| compound | space group | case | method | remark | net moment [μB per atom] |
|---|---|---|---|---|---|
| LuMnNi4In2 | R-3m | +1.6% biaxial strain in the (0001) plane, other dimensions held | GGA-PBE | - | 0.54 |
| Mn3GaN | P4/mmm | - | GGA-PBE | not the ground state | 0.00 |
| NaFeSn₂O₆ | C2/c | -1.6% biaxial strain in the (001) plane | optB88-vdW | not the ground state | 0.50 |
| SnVMoSe₆ | P3m1 | - | r²SCAN+rVV10 | - | 0.13 |
| Sr₂Mn₂ZnPb₃ | I4mm | - | GGA-PBE | - | 0.81 |
| TlNb₂VO₈ | C2/c | - | PBE+U | - | 0.00 |
| MnFeSn₄ | I422 | - | r²SCAN | - | 0.87 |
| SnVS₃Se | P3m1 | at 6 GPa | LDA (VWN) | - | 0.00 |
| CuSe₂O₅ | C2/c | - | r²SCAN+D3(BJ) | not the ground state; doubtful | 0.12 |
| Co₂PtNi | Pmmm | on the lattice of Co2PtPd | GGA-PBEsol | - | 1.20 |
| TiVO₄ | Pc | - | PW91 | - | 0.17 |
| YFe₅ | P6/mmm | -2% biaxial strain in the (0001) plane | GGA-PBE | - | 1.51 |
| Ni₂₁Sn₂P₆ | Fm-3m | - | GGA-PBE | - | 0.00 |
| KFeSi₃O₈ | P-1 | - | PBE+U | - | 0.00 |
| CuNi | P-6m2 | at 2.5 GPa | GGA-PBE | doubtful | 0.07 |
| Ag₃CdNiSe₄ | P-43m | +1% uniaxial strain along [001], other dimensions held | LDA | - | 0.10 |
| SmLa | R-3m | - | GGA-PBE | - | 3.30 |
| Mn₂PtPd₅ | P4/mmm | on the lattice of Mn2PtNi5 | LDA | - | 0.95 |
| LiMnPO₄ | Pnma | - | GGA-PBEsol | not the ground state | 0.71 |
| CuCr₄AlTe₈ | F-43m | -1.2% uniaxial strain along [110] | GGA-PBE | - | 0.85 |
| WVS₃Se | P3m1 | +1% uniaxial strain along [11-20] | HSE03 | - | 0.17 |
| rock salt TmN | - | - | GGA-PBEsol | not the ground state | 0.94 |
| CoCrS₂Br₂ | - | two-dimensional crystal | HSE | - | 0.50 |
| MoReSSe₃ | P3m1 | - | r²SCAN+rVV10 | - | 0.15 |
| Fe₅Co₃ | Im-3m | - | GGA-PBE | - | 2.31 |
| Rb₂MnSe₂ | Ibam | +5.4% shear strain between [010] and [100] | LDA | - | 1.00 |
| RbPbFeF₅ | Imma | - | r²SCAN | - | 0.57 |
| Ni5Au3 | I4/mmm | - | r²SCAN | - | 0.41 |
| B2 CoGa | Pm-3m | on the lattice of CoAl | GGA-PBE | - | 0.00 |
| Mn₂AlB₂ MAB phase | - | spins alternating (001) planes | GGA-PBE | - | 0.00 |
| MoVS2Se2 | P-6m2 | - | rev-vdW-DF2 | - | 0.14 |
| FeNiB₂ | Amm2 | - | GGA-PBE | - | 0.26 |